Computed values

crystal  symmetry  case  method  remark  result
diamond cubic Si  -  ($\mathrm{Se_{Si}}$ + $\mathrm{Bi_{Si}}$) complex, charge 0, spin 1/2, about C3v symmetry, nucleus: Si with 3 Si at 2.33 to 2.34 Å and 1 Se at 2.44 Å, with the most spin, mean of 3 alike  hybrid DFT (HSE06)  probably depends on the cell's size  Voronoi spin population of the atom 0.108 electrons; N$_{s}$↑ − N$_{s}$↓ in the atom's PAW sphere 0.003 electrons; p-orbital spin population in the atom's PAW sphere 0.036 electrons
HfO$_{2}$  Pca2$_{1}$  ($\mathrm{Mg_{Hf}}$ + $\mathrm{C_{O}}$) complex, charge +1, spin 1/2, on the O site with 3 Hf at a mean 2.10 Å, about C1 symmetry, nucleus: Mg with 6 O at 1.96 to 2.34 Å and 1 C at 2.22 Å, part of the defect, 2.22 Å from the atom with the most spin  hybrid DFT (HSE06)  the electron may be partly the host's own  Voronoi spin population of the atom 0.022 electrons; p-orbital spin population in the atom's PAW sphere 0.002 electrons; d-orbital spin population in the atom's PAW sphere 0.004 electrons
4H-SiC  -  F interstitial neighboring a vanadium-for-Si substitution, 4H polytype, charge -2, spin 1, on the hexagonal site of Si, about Cs symmetry, nucleus: F with 2 Si at 1.86 Å and 1 V at 1.92 Å, part of the defect, 1.92 Å from the atom with the most spin  hybrid DFT (HSE06)  -  Voronoi spin population of the atom 0.034 electrons; p-orbital spin population in the atom's PAW sphere 0.001 electrons
cassiterite (SnO$_{2}$)  -  $\mathrm{Cr_{Sn}}$ center, charge 0, spin 1, about D2h symmetry, nucleus: Cr with 6 O at 1.93 to 1.96 Å, part of the defect and with the most spin  r2SCAN on HSE06 geometries  -  Voronoi spin population of the atom 2.037 electrons
A-La$_{2}$O$_{3}$  -  ($\mathrm{V_{La}}$ + $\mathrm{N_{O}}$) complex, charge -3, spin 1/2, on the O site with 6 La at a mean 2.73 Å, about C1 symmetry, nucleus: La with 6 O at 2.37 to 2.78 Å and 1 N at 2.42 Å, 2.42 Å from the atom with the most spin  DD-PBE0 on HSE06 geometries  -  Voronoi spin population of the atom 0.059 electrons
α-quartz SiO$_{2}$  -  ($\mathrm{N_{O}}$ + $\mathrm{Hf_{Si}}$) complex, charge +2, spin 1/2, about C1 symmetry, nucleus: Si with 4 O at 1.58 to 1.74 Å, 2.74 Å from the atom with the most spin  r2SCAN on HSE06 geometries  -  Voronoi spin population of the atom 0.003 electrons
HfZrO$_{4}$  Pc  ($\mathrm{Y_{Hf}}$ + $\mathrm{La_{Zr}}$) complex, polar orthorhombic phase, Hf and Zr in alternate (001) planes, charge -1, spin 1/2, about C1 symmetry, nucleus: Zr with 7 O at 2.03 to 2.31 Å, 2.13 Å from the atom with the most spin  r2SCAN on HSE06 geometries  this charge is never the stable one  Voronoi spin population of the atom -0.012 electrons
zinc blende SiGe  -  vanadium interstitial, an ordered alloy, charge +1, spin 2, about Td symmetry, nucleus: Si with 4 Ge at 2.40 Å, 9.91 Å from the atom with the most spin, mean of 12 alike  PBEsol on HSE06 geometries  the ground state is unsure; not a gapped ground state in this method  Voronoi spin population of the atom 0.004 electrons
tetragonal SrTiO3  I4/mcm  Tc on Ti's site, charge -1, spin 1, about C2h symmetry, nucleus: Ti with 6 O at 1.87 to 2.00 Å, 3.88 Å from the atom with the most spin, mean of 2 alike  hybrid DFT (HSE06)  some of the distortion may be the host's own  Voronoi spin population of the atom -0.043 electrons; N$_{s}$↑ − N$_{s}$↓ in the atom's PAW sphere -0.001 electrons; p-orbital spin population in the atom's PAW sphere -0.001 electrons; d-orbital spin population in the atom's PAW sphere -0.043 electrons
wurtzite ZnO  P6$_{3}$mc  ($\mathrm{In_{Zn}}$ + $\mathrm{Ag_{Zn}}$) complex, charge +1, spin 1/2, about C1 symmetry, nucleus: Zn with 4 O at 1.95 to 1.99 Å, 3.05 Å from the atom with the most spin  hybrid DFT (HSE06)  -  Voronoi spin population of the atom 0.005 electrons; N$_{s}$↑ − N$_{s}$↓ in the atom's PAW sphere -0.002 electrons; p-orbital spin population in the atom's PAW sphere -0.001 electrons; d-orbital spin population in the atom's PAW sphere 0.006 electrons
Si$_{2}$N$_{2}$O  Cmc2$_{1}$  vanadium-for-Si substitution, charge 0, spin 1/2, about C1 symmetry, nucleus: Si with 1 O at 1.62 Å and 3 N at 1.71 to 1.73 Å, 3.07 Å from the atom with the most spin  DD-PBE0 on HSE06 geometries  -  Voronoi spin population of the atom 0.003 electrons
cubic Y$_{2}$O$_{3}$  -  $\mathrm{Sn_{Y}}$ center, charge 0, spin 1/2, on the Y site with 6 O at a mean 2.28 Å, about S6 symmetry, nucleus: Y with 6 O at 2.28 to 2.29 Å, 5.3 Å from the atom with the most spin, mean of 6 alike  r2SCAN on HSE06 geometries  this charge is never the stable one  Voronoi spin population of the atom 0.001 electrons
hafnon (HfSiO$_{4}$)  -  ($\mathrm{Ti_{Hf}}$ + $\mathrm{P_{Si}}$) complex, charge -1, spin 1, about Cs symmetry, nucleus: Si with 4 O at 1.60 to 1.63 Å, 3.51 Å from the atom with the most spin  hybrid DFT (HSE06)  -  Voronoi spin population of the atom 0.005 electrons; N$_{s}$↑ − N$_{s}$↓ in the atom's PAW sphere 0.001 electrons; p-orbital spin population in the atom's PAW sphere 0.002 electrons; d-orbital spin population in the atom's PAW sphere 0.001 electrons
monoclinic ZrO2  P21/c  F on O's site next to Hf on Zr's site, charge 0, spin 1/2, on the O site with 3 Zr at a mean 2.09 Å, about C1 symmetry, nucleus: Zr with 6 O at 2.12 to 2.26 Å and 1 F at 2.23 Å, with the most spin  hybrid DFT (HSE06)  -  Voronoi spin population of the atom 0.404 electrons; N$_{s}$↑ − N$_{s}$↓ in the atom's PAW sphere 0.031 electrons; p-orbital spin population in the atom's PAW sphere -0.001 electrons; d-orbital spin population in the atom's PAW sphere 0.307 electrons; atomic f spin population ρ$_{f}$ (PAW sphere) 0.001 electrons
β-Si$_{3}$N$_{4}$  -  ($\mathrm{Ti_{Si}}$ + $\mathrm{Si_{N}}$) complex, charge 0, spin 1/2, on the N site with 3 Si at a mean 1.73 Å, about Cs symmetry, nucleus: Si with 3 N at 1.73 to 1.82 Å and 1 Ti at 2.32 Å, 2.32 Å from the atom with the most spin  DD-PBE0 on HSE06 geometries  -  Voronoi spin population of the atom 0.023 electrons
zinc blende GaP  -  ($\mathrm{Mg_{Ga}}$ + $\mathrm{Cd_{Ga}}$) complex, charge -1, spin 1/2, about Cs symmetry, nucleus: P with 3 Ga at 2.33 to 2.35 Å and 1 Cd at 2.52 Å, 3.92 Å from the atom with the most spin  PBEsol on HSE06 geometries  -  Voronoi spin population of the atom 0.109 electrons